DFT results

A tungsten interstitial in AlN (neutral) was studied in HSE06 hybrid DFT (remark: from a small supercell, whose images affect the defect strongly), where its minimum principal value of the onsite force-constant tensor Φii of the tungsten atom equals 31.8 eV/Å², its intermediate principal on-site spring constant k_mid of tungsten equals 54.9 eV/Å² and its largest eigenvalue of the on-site force-constant matrix of W equals 54.9 eV/Å². A tungsten-for-silicon substitution in 4H-SiC (4H polytype, quasi-cubic (k) Si site, neutral, 2 unpaired electrons) was studied in r2SCAN meta-GGA, where its minimum principal value of the onsite force-constant tensor Φii of the tungsten atom equals 19.4 eV/Å², its intermediate principal on-site spring constant k_mid of tungsten equals 28.3 eV/Å² and its largest eigenvalue of the on-site force-constant matrix of W equals 28.3 eV/Å². Within r2SCAN meta-GGA, a tungsten-for-boron substitution in zinc-blende BP (charge -1) is found to have an isotropic on-site force constant of W of 33.9 eV/Å². Within r2SCAN meta-GGA, W on Si's site in diamond cubic Si (Fd-3m) (neutral, 2 unpaired electrons) is found to have an isotropic on-site force constant of W of 16.4 eV/Å².